Relaxed structures from a DFT study of Al on Ga's site next to Mn on Ga's site in GaN (P63mc)

They can include metastable forms, forms that only their symmetry keeps from distorting, and reference structures, such as a clean host or a free molecule. Many lattices were held, and may come from another functional. Learned potentials proposed many of the starting structures, and made any amorphous part.

A supercell with the defect (1 Al, 76 Ga, 1 Mn and 78 N atoms, charge +1, net moment 3 μB), relaxed in HSE06:
156
Lattice="11.1438 -2.7574 5.1846 -1.592 -8.2721 10.3692 6.3679 -5.5148 -10.3692" pbc="T T T"
N 7.964 -6.434 -8.415
Ga 6.383 -7.363 -7.777
N 6.374 -7.353 -5.823
N 12.724 -7.356 -5.817
N 9.56 -7.346 -5.809
N 4.776 -4.603 -5.826
Ga 6.373 -9.192 -5.183
Ga 9.556 -9.189 -5.184
Ga 4.785 -6.442 -5.178
Ga 7.961 -6.43 -5.184
Ga 11.142 -6.415 -5.187
N 3.179 -3.681 -3.259
N 6.372 -9.189 -3.229
N 9.569 -9.176 -3.228
N 12.786 -9.17 -3.193
N 15.93 -9.205 -3.234
N 14.262 -6.479 -3.202
N 4.78 -6.435 -3.23
N 7.968 -6.429 -3.23
N 11.165 -6.348 -3.186
N 6.371 -3.677 -3.231
Ga 4.779 -10.11 -2.59
Ga 7.963 -10.106 -2.592
Ga 11.137 -10.114 -2.581
Ga 14.365 -10.14 -2.583
Ga 6.371 -7.353 -2.59
Mn 12.71 -7.354 -2.622
Ga 15.928 -7.387 -2.584
Ga 9.547 -7.343 -2.584
Ga 4.777 -4.597 -2.597
Ga 7.968 -4.588 -2.591
N 12.726 -7.36 -0.745
N 11.14 -4.579 -0.692
N 6.365 -12.868 -0.639
N 4.773 -10.112 -0.636
N 7.961 -10.108 -0.639
N 11.143 -10.113 -0.638
N 14.339 -10.12 -0.637
N 3.179 -7.356 -0.643
N 6.366 -7.353 -0.638
N 9.548 -7.351 -0.64
N 4.772 -4.595 -0.643
N 7.959 -4.593 -0.637
N 3.183 -1.842 -0.647
Ga 11.143 -11.957 0.002
Ga 14.332 -11.961 0.006
Ga 4.775 -11.949 -0.003
Ga 7.958 -11.947 -0.002
Ga 6.366 -9.192 0
Ga 9.548 -9.191 0.003
Ga 12.743 -9.224 -0.019
Ga 4.772 -6.434 -0.003
Ga 7.951 -6.43 0.001
Ga 11.118 -6.402 -0.032
Ga 14.349 -6.423 -0.019
Ga 3.184 -3.676 0
Ga 6.364 -3.677 -0.002
Ga 1.595 -0.921 -0.004
N 12.737 -9.183 1.929
N 11.154 -6.434 1.918
N 9.55 -14.704 1.954
N 4.753 -11.954 1.955
N 14.325 -11.951 1.96
N 7.953 -11.947 1.953
N 11.143 -11.948 1.956
N 3.16 -9.212 1.954
N 6.358 -9.196 1.955
N 9.55 -9.192 1.952
N 1.59 -6.439 1.952
N 4.77 -6.44 1.955
N 7.959 -6.435 1.953
N 3.186 -3.677 1.958
N 6.366 -3.68 1.956
N 9.554 -3.679 1.951
Ga 6.364 -12.869 2.592
Ga 9.546 -12.865 2.588
Ga 12.732 -12.869 2.595
Ga 4.766 -10.114 2.594
Ga 7.955 -10.111 2.593
Ga 11.143 -10.108 2.586
Ga 14.329 -10.11 2.588
Ga 3.178 -7.358 2.591
Ga 6.365 -7.357 2.591
Ga 9.555 -7.352 2.58
Ga 12.736 -7.352 2.585
Ga 1.596 -4.6 2.593
Ga 4.776 -4.6 2.593
Ga 7.961 -4.598 2.587
Ga 11.148 -4.595 2.584
Ga 3.187 -1.837 2.595
Ga 6.361 -1.841 2.583
N 6.368 -12.865 4.548
N 9.55 -12.862 4.546
N 1.585 -10.109 4.541
N 4.772 -10.112 4.545
N 7.959 -10.11 4.548
N 11.146 -10.11 4.541
N 3.185 -7.353 4.545
N 6.369 -7.354 4.545
N 9.558 -7.351 4.535
N 12.737 -7.353 4.536
N 1.6 -4.593 4.548
N 7.962 -4.597 4.55
N 11.147 -4.599 4.538
N 14.32 -15.627 4.557
N 12.727 -12.874 4.563
N 4.784 -4.594 4.559
Ga 12.723 -14.715 5.152
Ga 14.326 -11.95 5.181
Ga 4.78 -11.946 5.186
Ga 7.959 -11.944 5.193
Ga 11.135 -11.941 5.189
Ga 3.186 -9.188 5.184
Ga 6.367 -9.192 5.183
Ga 9.552 -9.188 5.178
Ga 12.736 -9.19 5.182
Ga 1.595 -6.432 5.185
Ga 4.779 -6.438 5.183
Ga 7.964 -6.441 5.179
Ga 11.147 -6.436 5.182
Ga 6.378 -3.68 5.172
Ga 9.559 -3.685 5.18
N 3.185 -9.19 7.136
N 6.367 -9.194 7.138
N 9.551 -9.191 7.133
N 1.597 -6.429 7.139
N 4.786 -6.425 7.139
N 7.966 -6.445 7.135
N 11.149 -6.439 7.136
N 7.991 -11.958 7.154
N 11.097 -11.959 7.152
Al 9.542 -12.826 7.779
Ga 12.698 -12.846 7.784
Ga 1.59 -10.109 7.767
Ga 4.776 -10.11 7.778
Ga 7.96 -10.108 7.776
Ga 11.138 -10.105 7.776
Ga 0.002 -7.35 7.775
Ga 3.185 -7.351 7.777
Ga 6.373 -7.358 7.778
Ga 9.559 -7.36 7.777
N 4.775 -10.11 9.732
N 7.959 -10.104 9.732
N 11.146 -10.106 9.73
N 3.183 -7.353 9.73
N 6.369 -7.353 9.733
N 9.557 -7.353 9.732
Ga 7.957 -11.941 10.362
Ga 11.135 -11.941 10.364
Ga 3.182 -9.192 10.365
Ga 6.366 -9.192 10.371
Ga 9.553 -9.189 10.371
N 11.143 -11.947 12.314
N 6.365 -9.193 12.331
N 9.552 -9.191 12.327
Ga 7.961 -10.112 12.958
